Computed values

compound, symmetry, case, method, remark, result
aqueous cleavage of the Sb-O bond of Sb(OH)2-OSb(OH)2 (a cluster model of the native oxide of a III-V compound of Sb) by HF2⁻, -, "with 3 extra explicit water molecules and 1 M etchant, via an associative route", PBE0-D3(BJ)/SMD//B3LYP-D4, this method missed its lab check, "Gibbs energy of the reactant complex relative to the separated reactants (25 °C) 10.2 kJ/mol; Gibbs energy of the first transition state relative to the separated reactants (Sb-F forms and H transfer, 25 °C) 28.8 kJ/mol; Gibbs energy of the first intermediate relative to the separated reactants (adduct, 25 °C) 23.5 kJ/mol; Gibbs energy of the second transition state relative to the separated reactants (2 H transfers, 25 °C) 26.9 kJ/mol; Gibbs energy of the second intermediate relative to the separated reactants (adduct, 25 °C) 16.6 kJ/mol; Gibbs energy of the product complex relative to the separated reactants (25 °C) -1.1 kJ/mol"
wurtzite GaN containing 33.3 at.% gadolinium relative to total cations, -, "(0001) film, -2% epitaxial strain, one Ga₃₂Gd₁₆N₄₈ SQS supercell, single-domain state", LDA, not checked against measurements, elastic constant C11 226 GPa; elastic constant C12 127 GPa; elastic constant C13 128 GPa; elastic constant C33 255 GPa; elastic constant C44 43 GPa
the aqueous cleavage of the Si-N bond of Si(NH2)2(OH)-NH2 (a cluster model of silicon nitride) by HF2⁻, -, "3 further explicit waters, etchant at 1 mol/L, an alternative to the lowest path found, associative path", DLPNO-CCSD(T)/CBS//B3LYP-D4 plus ωB97M-V/SMD solvation, this method missed its lab check; ωB97M-V's Si-N barriers are far below those from measured etch rates, Gibbs energy barrier at 25 °C (largest rise from the reactants or any minimum reached first) 42.7 kJ/mol
clean (111) surface of platinum, -, "reaction SiMe3(NMe2) → SiMe3* + NMe2* (SiMe3(NMe2) = (dimethylamino)trimethylsilane), slab cell with a surface area of 1.07 nm²", optB88-vdW//r²SCAN+rVV10, r2SCAN+rVV10 missed its lab check on barriers; its electronic state is in doubt, activation barrier (from the adsorbed state) 1.00 eV; transition-state energy (relative to the separated reactants) -0.31 eV
reactant complex of the gas-phase addition Nb((CH3)3CN)(N(CH3)2)3 + HCl → Nb((CH3)3CNH)(N(CH3)2)3Cl, -, calculated as a singlet, ωB97X-D3(BJ), -, H-Cl distance (bond that the reaction breaks) 1.35 Å; H-Cl Mayer bond order (bond that the reaction breaks) 0.82; Nb-Cl distance (bond that the reaction forms) 3.80 Å; Nb-Cl Mayer bond order (bond that the reaction forms) 0.11; H-N distance (bond that the reaction forms) 1.72 Å; H-N Mayer bond order (bond that the reaction forms) 0.09
amorphous SiO₂ film surface with an areal OH density of 4.1/nm², -, "reaction O-H* + Hf(NMe2)4 → O-Hf(NMe2)3* + HNMe2 (Hf(NMe2)4 = tetrakis(dimethylamido)hafnium) at a full inhibitor layer of CF3COOH (bound by CF3COOH + OH* → C2O2F3* + H2O; 3.4 per nm²), less one molecule per cell,, 1.45 nm² supercell, gas pressure 10 Pa", transition-state theory on HSE06-D3(BJ)//r²SCAN+rVV10, "not checked against measurements; from a constrained structure, not a true saddle; one patch of a glass that a learned potential made; the slab has a lower form; with estimated vibrations", "log10 of the net rate per site in s⁻¹, ignoring competing reactions (150 °C) -5.8; log10 of the net rate per site in s⁻¹, ignoring competing reactions (250 °C) -5.7; log10 of the net rate per site in s⁻¹, ignoring competing reactions (350 °C) -5.6"
cubic AlOs, Pm3̄m, "interstitial carbon, ground-state configuration, C adjacent to 2 Al and 4 Os, for CH₄ reacting to give dissolved C and free H₂", RPBE on rescaled r²SCAN geometries, not checked against measurements, solution energy (without zero-point energy) 2.99 eV; solution energy (with zero-point energy from r2SCAN) 2.46 eV
a parallel bilayer of MoSe2 in AbA BcB stacking, -, "under a vertical pressure of 1 GPa, sites lettered from the bottom, anions in capitals", rev-vdW-DF2 with spin-orbit coupling, not checked against measurements, splitting of the top two valence bands at K 76 meV; mean electrostatic potential at the upper layer's atoms minus the lower's -64.4 mV
reaction of aqueous HF with Ge(SiH₃)F₂-H (a cluster model of SiGe) that breaks the Ge-H bond, -, "with 3 extra explicit water molecules and 1 M etchant, via an associative route", DLPNO-CCSD(T)/CBS//B3LYP-D4 plus ωB97M-V/SMD solvation, this method missed its lab check; ωB97M-V's barriers for Ge and SiGe are far above those from measured etch rates, "Gibbs energy barrier at 25 °C (largest rise from the reactants or any minimum reached first) 134.5 kJ/mol; log10 of the Eyring rate per bond in s⁻¹ (25 °C, 1 mol/L of etchant) -10.8"
amorphous In-Ga mixed oxide with a molar In-to-Ga ratio of 3:1, -, "O atom (bonded to 3 In and 1 Ga at 1.89 to 2.36 Å), quenched, defect-free, sample ID 2", r2SCAN, such values missed their lab check; a learned potential made the glass, quadrupole coupling C_Q of ¹⁷O -2.45 MHz; field-gradient asymmetry η 0.78
scission of surface-bound Rh(CH₂CHCH)(CO)₂ into surface-bound Rh(CO)₂ and CH₂CHCH on Rh(111), -, -, harmonic transition-state theory on rev-vdW-DF2, this method missed its lab check on barriers; DFT didn't follow the whole path, "log10 of the forward rate constant in s⁻¹ (200 °C) 7.0; log10 of the forward rate constant in s⁻¹ (300 °C) 8.1; log10 of the forward rate constant in s⁻¹ (400 °C) 8.9; log10 of the backward rate constant in s⁻¹ (300 °C, per site at unit coverages) 8.7"
Mo_Al in Al(111) (site depth 2.4 Å), -, -, rev-vdW-DF2, this method missed its lab check on pure metals, "substitution energy (Mo taken from solid Mo, Al returned to solid Al) -0.46 eV; segregation energy (from the like site 4.7 Å deep, negative if this site is favored) 0.40 eV"